Within G0W0@ωB97X-D3(BJ)//ωB97X-D3(BJ), gaseous Ni(CO)2(PMe3) (name: dicarbonyl(trimethylphosphine)nickel) (remark: not checked against measurements) is found to have an IE of occupied level 19, numbered from the top with degenerate levels merged of 18.4 eV, an IE of occupied level 20, numbered from the top with degenerate levels merged of 22.8 eV, an IE of occupied level 21, numbered from the top with degenerate levels merged of 24.6 eV and an IE of occupied level 22, numbered from the top with degenerate levels merged of 34.0 eV.
Within G0W0@ωB97X-D3(BJ)//ωB97X-D3(BJ), gaseous WF3Cl2 (name: dichlorotrifluorotungsten) (remark: not checked against measurements) is found to have an IE of occupied level 19, numbered from the top with degenerate levels merged of 36.1 eV and an IE of occupied level 20, numbered from the top with degenerate levels merged of 37.6 eV.
gaseous CrCp(NH2) (name: amido(cyclopentadienyl)chromium) was studied in G0W0@ωB97X-D3(BJ)//ωB97X-D3(BJ) (remark: not checked against measurements), where its IE of occupied level 19, numbered from the top with degenerate levels merged equals 25.1 eV and its IE of occupied level 20, numbered from the top with degenerate levels merged equals 27.0 eV.
Within G0W0@ωB97X-D3(BJ)//ωB97X-D3(BJ), gaseous Si(OMe)3(Me-amd) (name: (N,N'-dimethylacetamidinato)trimethoxysilane) is found to have an IE of occupied level 19, numbered from the top with degenerate levels merged of 15.8 eV, an IE of occupied level 20, numbered from the top with degenerate levels merged of 15.9 eV, an IE of occupied level 21, numbered from the top with degenerate levels merged of 16.4 eV, an IE of occupied level 22, numbered from the top with degenerate levels merged of 17.2 eV and an IE of occupied level 23, numbered from the top with degenerate levels merged of 18.4 eV.